DLPNO-CCSD(T)/CBS//B3LYP-D4 plus ωB97M-V/SMD solvation with no outer waters gives the aqueous-phase conversion of [TeOF3(OH)2]⁻ to [TeOF4(OH)]⁻ by HF with release of H2O (remark: not checked against measurements, and ωB97M-V/SMD's mean absolute error on binding constants is 8.1 log units) a log K at 25 °C of 3.2.
DD-r²SCAN predicts that Ir on Ga's site in InGaZnO4 (P2/m) (with its cations ordered, net spin 0 μB at charge +2 and 1 μB at charge +1) (remark: a lower electronic state was found; such values missed their lab check) has a full width at half maximum of the emission band at 0 K for electron capture at charge +2 of 0.55 eV.
ωB97M-V//ωB97X-D3(BJ) predicts that dissociative electron ionisation of an isolated PtOCl2 molecule giving neutral PtCl2, O⁺ and 2 outgoing electrons (remark: not checked against measurements; a ground state's spin is unsure) has a reaction threshold energy from thermochemistry at 0 K of 16.13 eV.
r²SCAN-D4//ωB97X-D3(BJ) gives the gas-phase dissociative ionization e⁻ + Rh(allyl)(CO)3 → Rh(allyl)(CO)2 + CO⁺ + 2 e⁻ (remark: not checked against measurements) a reaction threshold energy from thermochemistry at 0 K of 14.46 eV.
transition-state theory with Eckart tunneling on PBE0-D3(BJ)//ωB97X-D3(BJ) predicts that the gas-phase protolysis Mo(CH2CHCH2)Cp(CO)2 + HCl → Mo(CH2CHCH2)Cl(CO)2 + CpH (remark: the same calculation in ωB97M-V missed its lab check on rates) has a log₁₀[k∞(100 °C)/(cm³ molec⁻¹ s⁻¹)] of -30.1, a log₁₀[k∞(200 °C)/(cm³ molec⁻¹ s⁻¹)] of -26.5, a log₁₀[k∞(300 °C)/(cm³ molec⁻¹ s⁻¹)] of -24.2 and a log₁₀[k∞(400 °C)/(cm³ molec⁻¹ s⁻¹)] of -22.5.
rev-vdW-DF2 gives an adlayer of atomic C on Al/Rh-terminated RhAl(110) (1.01 nm² cell) (remark: not checked against measurements; the surface itself rearranges; may be far too high, as forms that rebuild the surface were set aside) a mean reaction energy per adsorbate for forming the adlayer from CH4(g) and H2(g), at 9.9 nm⁻² of 3.36 eV.
DFT (r2SCAN) predicts that an O atom (neighbours Ga at 1.89 Å (which has 4 O), Ga at 1.98 Å (4 O), In at 2.15 Å (5 O), In at 2.39 Å (6 O); 2.85 Å from the defect) at an O vacancy (charge +1; the missing O was bonded to 1 In, 2 Ga and 1 Zn; nearest metals Ga at 1.8 Å, In at 2.3 Å, Zn at 2.7 Å, Ga at 2.8 Å and Zn at 3.2 Å) in amorphous InGaZnO_x (In/Ga/Zn molar ratio 1/4/1) (remark: not checked against measurements; a learned potential made the glass; this form is never the stable one in HSE06) has an isotropic ¹⁷O hyperfine constant a_iso of -92.0 MHz, a smallest-magnitude principal value of the ¹⁷O hyperfine tensor of -79.0 MHz, a principal ¹⁷O hyperfine coupling constant of intermediate magnitude of -79.0 MHz and a largest-magnitude principal value of the ¹⁷O hyperfine tensor of -118 MHz.
rev-vdW-DF2//r²SCAN+rVV10 predicts that the reaction O-H* + Mo(NtBu)2(NMe2)2 → O-Mo(NtBu)2(NMe2)* + HNMe2 (Mo(NtBu)2(NMe2)2 = bis(tert-butylimido)bis(dimethylamido)molybdenum) at a full inhibitor layer of acetic acid (bound by AcOH + OH* → C2H3O2* + H2O; 3.4 per nm²) on amorphous SiO2 with 4.1 OH per nm² (1.45 nm² cell) (remark: not checked against measurements; one patch of a glass that a learned potential made; the separated products may be too high; the slab has a lower form) has an overall reaction energy, separated reactants to separated products of -0.02 eV.